1. monoclinic hafnium(IV) oxide (P2₁/c), C–Y defect pair (C_O–Y_Hf), in its lowest form at each charge: HSE06 hybrid DFT (remark: the supercell may bias an open shell's anisotropy; not checked against measurements) transition level above the valence band top at a hydrostatic volume change of -1.5% (+3/+2) 2.568 eV, transition level above the valence band top at a hydrostatic volume change of +1.5% (+3/+2) 2.712 eV, transition level above the valence band top at +2% biaxial strain in the (001) plane (+3/+2) 2.766 eV, transition level above the valence band top at -1% strain under uniaxial stress along [100] (+3/+2) 2.651 eV, transition level above the valence band top at +1% strain under uniaxial stress along [100] (+3/+2) 2.613 eV
2. Zn on Ga's site with added H near the interface of Al2O3 on cation-terminated In0.5Ga0.5As(001), 3.4 Å into the In0.5Ga0.5As from interface 1, the upper cation-terminated (001) face of In0.5Ga0.5As against Al2O3: HSE06 hybrid DFT (remark: one site in one model; not checked against measurements) passivation reaction energy (negative if exothermic) exchanging atoms with H2 molecules (Fermi level at mid-gap of In0.5Ga0.5As) 0.17 eV
3. CH₃CH₂O(ads) on Mo(110) precovered with cyclopentadienyl (Cp) groups at 2.3 per nm², 1.75 nm² cell: RPBE//rev-vdW-DF2 (remark: the same calculation in rev-vdW-DF2 missed its lab check on clean surfaces) formation energy (against CH4(g), H2O(g) and H2(g)) 1.44 eV
4. rutile (titanium(IV) oxide), Pd-on-Ti substitution (Pd_Ti), charge -1, spin 1/2, about D2h symmetry, nucleus: O with 2 Ti at 1.86 to 1.87 Å and 1 Pd at 2.11 Å, 2.11 Å from the atom with the most spin, mean of 2 alike: r2SCAN on HSE06 geometries (remark: in a test radical the isotropic part was over 25% off the all-electron value) isotropic ¹⁷O hyperfine coupling a -86.3 MHz, axial ¹⁷O hyperfine coupling b (A∥ = a + 2b) -9.72 MHz
5. slab model of the monoclinic Hf₀.₅Zr₀.₅O₂ (-111) surface (P21/c, free-standing, 6 cation layers), Hf and Zr in alternate planes, bare, doped with 2 Dy for Hf and 1 O vacancy per 44 Å² cell, dopants in the outermost cation layer: r2SCAN+rVV10 (remark: not checked against measurements; the k-mesh can miss a band edge; 4f levels left out) ionisation energy (face near the dopants) 5.74 eV, ionisation energy (far face) 6.84 eV, electron affinity (face near the dopants) 1.83 eV, electron affinity (far face) 2.93 eV, theoretical band gap (counting any surface states) 3.91 eV
6. Ni substituting for Ru at the Σ7 (321)[-111] symmetric tilt grain boundary in CsCl-type RuAl, substituting for Ru 1.4 Å from the boundary plane, one solute atom per 1.00 nm²: r2SCAN meta-GGA (remark: not checked against measurements) segregation energy from a substitutional site in bulk RuAl (negative if bound) 0.01 eV
7. reaction Ti(N(CH3)2)4* → Ti(CH3NCH2)(N(CH3)2)3* + H* on Si-terminated C54-TiSi2(111) precovered with 3.9 N(CH3)2 per nm², 1.82 nm² cell: rev-vdW-DF2 (remark: the search may have missed a lower arrangement of the layer) C-H distance in the transition state (breaking bond) 2.24 Å, magnitude of the transition state's imaginary frequency (rigid slab) 47 cm-1, net Bader charge on the adsorbate in the transition state -0.33 e, zero-point correction to the forward barrier -0.15 eV
8. gallium zinc oxide (amorphous, 1 Ga per 1 Zn), Zn atom (bonded to 4 O; 3.66 Å from the defect) at an O vacancy holding two H (charge +2; as one H on metal and a hydroxyl; the missing O was bonded to 2 Ga and 1 Zn; nearest metals Ga at 1.5 Å, Zn at 2.4 Å, Ga at 2.5 Å, Zn at 3.1 Å and Zn at 3.3 Å): r2SCAN meta-GGA (remark: such values missed their lab check; a learned potential made the glass) quadrupole coupling C_Q of ⁶⁷Zn 30.7 MHz, field-gradient asymmetry η 0.48
9. ordered Hf₀.₅Zr₀.₅O₂ (Pc), Co-on-Hf substitution (Co_Hf), polar orthorhombic phase, Hf and Zr in alternate (001) planes, charge 0, spin 5/2, about C1 symmetry, nucleus: O with 1 Co at 1.96 Å and 2 Zr at 2.05 to 2.17 Å, 1.96 Å from the atom with the most spin: HSE06 hybrid DFT (remark: a lower, rearranged state exists) isotropic ¹⁷O hyperfine coupling a -13.7 MHz, axial ¹⁷O hyperfine coupling b (A∥ = a + 2b) -4.22 MHz, quadrupole coupling eQVzz/h of ¹⁷O -2.95 MHz, field-gradient asymmetry η 0.48, net spin on the atom (in its Voronoi cell) 0.193 electrons, net s spin on the atom (in its PAW sphere) 0.009 electrons
10. Q³ α-cristobalite SiO₂(101) surface (4.9 SiOH nm⁻²), band of the antisymmetric C-H stretch of CH3 bonded to Al (6 modes per cell) at the reacting site after the step O-SiMe3* + [AlMe2(OiPr)]2 → O-Al2Me3(OiPr)2* + SiMe4 (earlier: SiMe3(NMe2) binds at O-H and loses NMe2 as HNMe2), 1.6 nm² cell: rev-vdW-DF2 (remark: such values missed their lab check in r2SCAN+rVV10; the product may have lower forms) harmonic wavenumber (intensity-weighted mean) 2988 cm-1
11. Si(111)(2×2) surface reconstructed with adatoms and rest atoms, no adsorbates, etch step F2(g) → 2 F (each on 1 Si) (F2 breaking its F-F bond), 1.54 nm² cell: rev-vdW-DF2//r2SCAN+rVV10 (remark: not checked against measurements) reaction energy (from the separated reactants to the product) -9.06 eV
12. CHCCH(O)CHCCH* on Rh(100): r2SCAN+rVV10//rev-vdW-DF2 (remark: the same calculation in rev-vdW-DF2 missed its lab check) formation energy (against CH4(g), H2O(g) and H2(g)) 6.27 eV
13. Ir(111)-(2×2) with 0.25 ML of O in fcc sites, Si atom (bonded to F and 3 C) of intact adsorbed SiMe3F, coverage 0.98 per nm²: r2SCAN ΔSCF on r2SCAN+rVV10 geometries (remark: not checked against measurements) initial-state part of the Si 2p3/2 shift (relative to Si bonded to F and 3 C in gaseous SiMe3F, after adding the adsorbate-free surface's work function) 1.19 eV
14. reaction C6H6* → cyclo[CCHCHCHCHCH]* + H* on Si-terminated tetragonal WSi2(112) precovered with 14.5 Si per nm², 1.24 nm² cell: r2SCAN+rVV10//rev-vdW-DF2 (remark: not checked against measurements; the layer rearranges into a lower form than its reference; an adsorbed state may be short-lived; the surface itself rearranges; the search may have missed a lower arrangement of the layer) reaction energy (each species adsorbed separately) -0.64 eV
15. indium gallium oxide (amorphous, 1 In per 2 Ga), O atom (bonded to 3 Ga; 3.14 Å from the defect) at an O vacancy (charge +2; the missing O was bonded to 3 Ga; nearest metals Ga at 2.2 Å, Ga at 2.6 Å, Ga at 2.6 Å, Ga at 3.1 Å and Ga at 3.2 Å): r2SCAN meta-GGA (remark: such values missed their lab check; a learned potential made the glass; includes a lasting rearrangement of the glass) quadrupole coupling C_Q of ¹⁷O 5.33 MHz, field-gradient asymmetry η 0.32
16. vacancy on a Si site near the interface of pseudomorphic Si on Si₀.₇₅Ge₀.₂₅(001), 7.6 Å into the Si0.75Ge0.25 from interface 1, at a site bonded to 1 Ge + 3 Si: HSE06 hybrid DFT (remark: one site in one model; one charge is only metastable; this method missed its lab check) transition level above valence band of Si0.75Ge0.25 (+2/+1) -0.12 eV, transition level below conduction band of Si0.75Ge0.25 (+2/+1) 1.13 eV, transition level above valence band of Si (+2/+1) 0.04 eV, transition level below conduction band of Si (+2/+1) 0.94 eV
17. bare MgO(100), I atom (bonded to Si, and to Mg of the surface; one of 2 alike) of intact adsorbed SiH2I2, coverage 0.71 per nm²: r2SCAN+rVV10 bond length I-Si 2.64 Å, bond length I-Mg (to the surface) 3.06 Å, height above the adsorbate-free surface's top heavy atom 3.1 Å
18. monoclinic HfO2(001) on amorphous SiO2, O atom (bonded to 1 H at 0.96 Å and 3 Hf at 2.18 to 2.25 Å; bonded to the added H; 5.9 Å into the monoclinic HfO2 from the interface) at interstitial H (charge +1; 5.6 Å into the monoclinic HfO2 from the interface) in a stack: PBEsol ΔSCF on HSE06 geometries (remark: atoms' shifts narrowly missed their lab check; one small model of the interface) core-level O 1s binding-energy shift (relative to the mean line inside the monoclinic HfO2 without the defect) 2.11 eV, initial-state part of the O 1s shift (relative to the mean line inside the monoclinic HfO2 without the defect) 1.36 eV, final-state (screening) part of the O 1s shift (relative to the mean line inside the monoclinic HfO2 without the defect) 0.75 eV
19. bare (111)-oriented Cu, band of the antisymmetric N-C stretch of CH3 bonded to N (mixed with the rock of CH3 bonded to N; the lower in wavenumber of 2 such; one mode per cell) at the reacting site after the step SiMe3(NMe2) → SiMe3* + NMe2*, 0.9 nm² cell: r2SCAN+rVV10 (remark: not checked against measurements; the product may have lower forms) infrared intensity (per cell, field normal to the surface) 0.0 km/mol
20. monoclinic zirconium(IV) oxide, Si–Ta defect pair (Si_Zr–Ta_Zr), charge 0, spin 1/2, about C1 symmetry, nucleus: O with 1 Si at 1.69 Å and 2 Zr at 2.13 to 2.18 Å, 1.69 Å from the atom with the most spin: DD-PBE0 on HSE06 geometries (remark: this charge is never the stable one) isotropic ¹⁷O hyperfine coupling a -35.3 MHz, axial ¹⁷O hyperfine coupling b (A∥ = a + 2b) -8.53 MHz, quadrupole coupling eQVzz/h of ¹⁷O 2.37 MHz, net spin on the atom (in its Voronoi cell) 0.051 electrons
21. single Sn atom adsorbed on Ti(0001): transition-state theory on RPBE with PBEsol's prefactor (remark: the same calculation in r2SCAN+rVV10 missed its lab check on barriers; only a scale, as the barrier is under 3 kT) rate per path of hopping in the easiest direction (25 °C) 5.2e+11 s⁻¹, rate per path of hopping in the easiest direction (100 °C) 6.7e+11 s⁻¹, rate per path of hopping in the easiest direction (250 °C) 8.9e+11 s⁻¹, rate per path of hopping in the easiest direction (400 °C) 1e+12 s⁻¹
22. gaseous CH3Si(CH3)2GeH2Cl: ωB97X-D3(BJ) dipole moment 3.32 D
23. amorphous In-Ga-Zn oxide (In:Ga:Zn = 3:2:1), O atom (bonded to 2 In and 1 Ga; 3.08 Å from the defect) at interstitial H (charge +1; as a hydroxyl; nearest metals Ga at 2.5 Å, In at 2.6 Å, In at 2.7 Å, In at 2.8 Å and In at 2.8 Å): r2SCAN meta-GGA (remark: not checked against measurements; a learned potential made the glass; without the cell's charged background, about 0.2 eV higher per unit of positive charge; with the core hole its sign may differ) initial-state O 1s binding-energy shift (relative to its element's mean in the defect-free film) 0.01 eV, initial-state O 1s binding-energy shift (relative to the same atom without the defect) 0.34 eV
24. Ru (elemental ruthenium) (P6₃/mmc), randomly distributed Cu_Ru substitutional defects, 3.1 per 100 lattice sites: DFT (PBEsol) shortest distance from Cu to the nearest Cu 2.60 Å, shortest distance from Cu to the nearest Ru 2.61 Å, shortest distance from Ru to the nearest Ru 2.58 Å
25. V_O with NH added, near the amorphous HfO₂/amorphous In₂O₃ interface, 2.4 Å into the amorphous In2O3 from interface 1: r2SCAN meta-GGA (remark: one site in one model; a lower structure may be missing; the passivant doesn't stay bonded at the defect; the defect moves or rebonds away from this site; includes a wider rearrangement of the stack; not checked against measurements) binding energy (positive if bound) relative to a free NH radical (Fermi level at the VBM of amorphous In2O3) 4.05 eV
26. hexagonal La₂O₃ with a bare (0001) surface, O atom (bonded to H and C, and to La of the surface; donating an H bond to O) of intact adsorbed hexafluoroacetylacetone (enol), coverage 0.83 per nm²: r2SCAN on r2SCAN+rVV10 geometries Bader charge of O (ground state) -1.24 e
27. GaN(10-10) passivated with one OH group on every outermost Ga and one H atom on every outermost N, band of the torsion of OH bonded to Ga (5 modes per cell), 1.0 nm² cell: rev-vdW-DF2 (remark: not checked against measurements) infrared intensity (per cell, field normal to the surface) 0.0 km/mol
28. tetragonal strontium titanium trioxide, Ir-on-Ti substitution (Ir_Ti), net spin 2 μB at charge +1 and 1 μB at charge 0: HISS (remark: depends on the cell's size; may include a distortion of the host itself; this method missed its lab check) transition level above valence band (+1/0) 1.97 eV, transition level below conduction band (+1/0) 2.09 eV
29. the gas-phase oxidative addition MoCl4 + GeH4 → MoH(GeH3)Cl4: PBE0-D3(BJ)//ωB97X-D3(BJ) (remark: the same calculation in ωB97M-V missed its lab check on activation energies; part of the path wasn't followed, so the barrier may be higher) transition-state enthalpy at 298 K (relative to the separated reactants, singlet path) 121.0 kJ/mol
30. bare RuO2(110), etch step CF4(g) → CF3 (on 1 Ru) + F (on 1 Ru), where the CF3 is held only through its F, with no bond from its C to the surface (CF4 breaking its C-F bond), 1.18 nm² cell: rev-vdW-DF2//r2SCAN+rVV10 (remark: not checked against measurements; its electronic state is in doubt; r2SCAN+rVV10's magnetism here may be an artefact) activation barrier (from the adsorbed state) 1.45 eV, transition-state energy (relative to the separated reactants) 1.11 eV, overall barrier (largest rise from any state to a later one) 1.47 eV
31. hydroxylated α-Al₂O₃(0001) with 15.3 bridging OH/nm², reaction Ni(CO)4 → Ni(CO)3* + CO (neutral ligand's displacement), 1.37 nm² cell: transition-state theory on HSE06-D3(BJ)//r2SCAN+rVV10 (remark: not checked against measurements) log10 of the rate of crossing the barrier in s⁻¹ (from the gas at 1 Torr, per free site, 100 °C) -3.4, log10 of the rate of crossing the barrier in s⁻¹ (from the gas at 1 Torr, per free site, 200 °C) -2.1, log10 of the rate of crossing the barrier in s⁻¹ (from the gas at 1 Torr, per free site, 300 °C) -1.2, log10 of the rate of crossing the barrier in s⁻¹ (from the gas at 1 Torr, per free site, 400 °C) -0.5, log10 of the rate constant of crossing the barrier in s⁻¹ (from the adsorbed state, 100 °C) 1.6, log10 of the rate constant of crossing the barrier in s⁻¹ (from the adsorbed state, 200 °C) 4.2
32. wurtzite aluminium nitride (P6₃mc), Li–vacancy defect pair (Li_Al–Vac_N), charge +2, spin 1/2, about Cs symmetry, nucleus: Al with 4 N at 1.86 to 1.90 Å, 1.9 Å from the atom with the most spin, mean of 2 alike: r2SCAN on HSE06 geometries (remark: the isotropic part lacks core polarization) isotropic ²⁷Al hyperfine coupling a -23.8 MHz, axial ²⁷Al hyperfine coupling b (A∥ = a + 2b) 0.72 MHz